When a neutral Y monovacancy in Y5Ge2O12 [C2/m] (site 4i at 0.31 0 0.66, Y-rich) is calculated with r2SCAN, the formation energy is 11.41 eV. We ran r2SCAN on the (010) surface of Er4Pt9Al24 [P-1] (ending in 2 Al over Al, PtAl, Er, Al, Pt and 2 Al) and found that its work function is 4.40 eV. We ran HSE06 on the (0 1 -1) surface plane of Mo4SrBa3O16 [P1] (top layer BaSr, then 2 O, from the bulk band edges) and found that its IP is 6.91 eV. When antisite Mg on the Nb sublattice in columbite magnesium niobate is calculated with r²SCAN with HSE06 band edges (remark: further charges may be stable), the number of unpaired electrons (q = 0) is 1, the number of unpaired electrons (q = -1) is 0.00, the number of unpaired electrons (q = -2) is 1 and the number of unpaired electrons (q = -3) is 0.00. We ran r2SCAN on a neutral B monovacancy in T2-phase Ta5GeB2 (B-rich) and found that its formation energy is 3.72 eV. We ran HSE06 on the (0 1 0) surface plane of Sr5SeS4 [C2/m] (top layer Sr5SeS4, then Sr5SeS4, from the bulk band edges) and found that its CBM depth below vacuum is 1.88 eV. When a La monovacancy in beta-WLa2O6 [P2_12_12_1] (site 4a at 0.24 0.05 0.17) is calculated with r²SCAN with HSE06 band edges (remark: further charges may be stable), the (0/3−) level relative to the valence band maximum is 1.58 eV and the (0/3−) level's depth below the conduction band minimum is 3.17 eV. We ran r²SCAN with HSE06 band edges on Gd on Ti's site in Al4TiO8 [C2/m] (remark: further charges may be stable) and found that its N_unpaired (excluding 4f, q = 0) is 1 and its N_unpaired (excluding 4f, q = -1) is 0.00. When the (1 1 0) surface plane of SnGa2MgAs4 [I-42m] (top layer half a plane of Ga2As2, then MgSnAs2) is calculated with r²SCAN+rVV10, the surface energy per unit area is 1.06 J m-2. We ran r²SCAN with HSE06 band edges on Cl on O's site in Ba3(AsO4)2 [R-3m] (site 6c at 0 0 0.33) (remark: further charges may be stable) and found that its emission FWHM at room temperature for hole capture in charge state -1 is 0.69 eV. We ran r2SCAN on an isolated Co solute atom in AlMnFe2 [I4mm] (remark: it replaces Fe) and found that its solution energy E_sol at solute saturation is 0.40 eV, its volume change is -1.0 Å³ per solute atom and its magnetic moment m of the solute is 1.6 μ_B. We ran r2SCAN on the (0001) surface of DyAl3 [R-3m] (ending in Dy over 3 Al) and found that its surface energy per unit area is 1.36 J m-2.